DFT results

Formula  Case  Theory  Remark  Core-level Zn 2p binding-energy shift (relative to its element's mean in the defect-free film) [eV]
amorphous phase of InGaZnO₄ (270 K/ps quench)  Zn atom (neighbours O at 1.82, 1.87 and 1.99 Å; nearest metal Zn at 2.90 Å; 2.66 Å from the defect) at interstitial H (charge +1; as a hydroxyl; nearest metals Zn at 2.3 Å, In at 2.6 Å, Ga at 2.6 Å, Zn at 2.7 Å and In at 3.0 Å)  r2SCAN ΔSCF  not checked against measurements; a learned potential made the glass; without the cell's charged background, about 0.2 eV higher per unit of positive charge  0.47